{"formula": "amorphous oxide with a metal composition of In:Ga:Zn = 3:1:2", "case": "O atom (bonded to 2 In and 1 Ga; to 3 In and 1 Ga without the defect; 2.77 Å from the defect) at an O vacancy (charge 0; the missing O was bonded to 2 In and 1 Ga; nearest metals In at 1.7 Å, In at 1.9 Å, Ga at 2.3 Å, In at 3.3 Å and In at 3.7 Å)", "xc": "LAK on r²SCAN geometries", "remark": "such values missed their lab check; a learned potential made the glass; it may ionize in a larger cell", "¹⁷O quadrupole coupling constant (C_Q) [MHz]": -4.01}
{"formula": "amorphous InGaZnO4 (cooled at 3 K/ps)", "case": "O atom (bonded to 1 In, 1 Ga and 2 Zn; 3.04 Å from the defect) at an O vacancy holding two H (charge 0; as two H on metals; the missing O was bonded to 2 In and 1 Zn; nearest metals In at 2.0 Å, In at 2.1 Å, Zn at 2.2 Å, Ga at 2.9 Å and Zn at 3.3 Å)", "xc": "LAK on r²SCAN geometries", "remark": "such values missed their lab check; a learned potential made the glass", "¹⁷O quadrupole coupling constant (C_Q) [MHz]": 2.72}